First-principles data

Q: What does r2SCAN+rVV10 give for RuSb2 (010) [Pnnm]/BaMg2As2 (10-11) [P-3m1]?
A: The W_sep is 0.57 J/m2, the shortest interatomic distance across the interface is 2.76 Å and the interfacial dipole is 1.66 eV.

Task: estimate the HSE06 + SOC result for In0.75Al0.25As0.4375P0.5625/MgS0.3125Se0.5625Te0.125 (substrate: InP(110)).
Answer: band offset VBM(In0.75Al0.25As0.4375P0.5625) − VBM(MgS0.3125Se0.5625Te0.125) 1.165 eV, calculated Eg(In0.75Al0.25As0.4375P0.5625) 1.404 eV and calculated Eg(MgS0.3125Se0.5625Te0.125) 3.104 eV

Task: estimate the r2SCAN+rVV10 with HSE06 band edges result for the SrWO4 (001) [I41/a]/GeSe (001) [Pnma] heterojunction.
Answer: band offset VBM(SrWO4) − VBM(GeSe) -3.25 eV and band offset CBM(SrWO4) − CBM(GeSe) 1.37 eV

Task: estimate the r2SCAN+rVV10 result for MnPt (101) [P4/mmm]/Ti3Al (10-10) [P63/mmc].
Answer: W_sep 4.33 J/m2, shortest interatomic distance across the interface 2.61 Å and work function difference (MnPt minus Ti3Al) 1.44 eV

Task: estimate the r2SCAN+rVV10 with HSE06 band edges result for the V2AlC (0001) [P63/mmc]/SnSe (100) [Pnma] interface (remark: this method failed a lab check: a barrier's change between two metals on one substrate).
Answer: n-type Schottky barrier height 0.79 eV and p-type Schottky barrier height 0.19 eV

Q: What does r2SCAN+rVV10 give for Fm-3m Co(111) on Fm-3m Pt(111)?
A: The W_sep is 4.59 J/m2, the shortest interatomic distance across the interface is 2.42 Å and the work function difference (Co minus Pt) is -0.52 eV.

Q: What does r2SCAN with HSE06 band edges give for the diamond (110)/Ru2B3 interface (remark: this method failed its lab check)?
A: The n-type Schottky barrier height is 4.42 eV and the p-type Schottky barrier height is 0.87 eV.

Task: estimate the r2SCAN+rVV10 with HSE06 band edges result for the AgCoO2 (0001) [P63/mmc]/ScAl3N4 (010) [Cm] [wurtzite (11-20)] heterojunction.
Answer: band offset VBM(AgCoO2) − VBM(ScAl3N4) 1.70 eV and band offset CBM(AgCoO2) − CBM(ScAl3N4) -0.54 eV

Q: What does HSE give for the CdSiAs2 (110) [I-42d]/InGaP2 (100) [P-4m2] [zincblende (110)] heterojunction (remark: not checked against measurements)?
A: The band offset VBM(CdSiAs2) − VBM(InGaP2) is 0.19 eV and the band offset CBM(CdSiAs2) − CBM(InGaP2) is -0.14 eV.

Task: estimate the r2SCAN+rVV10 result for Ti2AlN (0001) [P63/mmc]/ZrO2 (001) [P42/nmc] (remark: this method failed a lab check: work of separation).
Answer: W_sep 3.34 J/m2

Task: estimate the HSE result for S in place of Si at the interface of TiSi(010) on Si(110) (1.59×10¹⁴ per cm²) (remark: an idealized interface; the same calculation in r2SCAN failed its lab check).
Answer: electron Schottky barrier height 0.37 eV and Schottky barrier height for holes 0.78 eV

Task: estimate the r²SCAN result for NiSi on Si(001), with segregated Zr.
Answer: interfacial energy per unit area (γ_int) 1.06 J/m2

Task: estimate the r2SCAN+rVV10 with HSE06 band edges result for a vertical W0.75Mo0.25Se2/HfNCl heterostructure of monolayers (remark: this method failed a lab check: barrier for holes).
Answer: band offset VBM(HfNCl) − VBM(Mo0.25W0.75Se2) -2.135 eV

Q: What does r2SCAN+rVV10 with HSE06 band edges give for the CdS (110) [F-43m]/CdSnP2 (110) [I-42d] heterojunction (remark: not checked against measurements)?
A: The band offset VBM(CdS) − VBM(CdSnP2) is -0.95 eV and the band offset CBM(CdS) − CBM(CdSnP2) is -0.04 eV.

Task: estimate the r2SCAN+rVV10 with HSE06 band edges result for the BN (0001) [P63/mmc]/SnS (100) [Pnma] heterojunction.
Answer: band offset VBM(BN) − VBM(SnS) -2.12 eV and band offset CBM(BN) − CBM(SnS) 2.17 eV

Q: What does r²SCAN give for the β-Ga2O3 (010)/VPt2 interface?
A: The interfacial energy per unit area (γ_int) is 0.88 J/m2.